formula & system & theory & remark & 0/-1 CTL referenced to the 4H-SiC VBM [eV] \\
\hline
Si_C near the interface of SiO₂ with the polar (0001) and (000-1) faces of 4H-SiC & C-terminated (000-1) 4H-SiC/SiO₂ interface 2, site 0.4 Å from it on the 4H-SiC side, bonded to 4 Si & r²SCAN & one site in one model; one charge is only metastable; the same calculation in HSE06 missed its lab check & 4.13 \\